crystal  case  theory  remark  energy change on moving the solute from a substitutional site in bulk Ru to the most stable segregation site [eV]
Pt-doped (10-12)[1-210] symmetric tilt GB in hcp Ru  area per solute atom of 0.69 nm²  PBEsol  the same calculation in r2SCAN missed its lab check  -0.17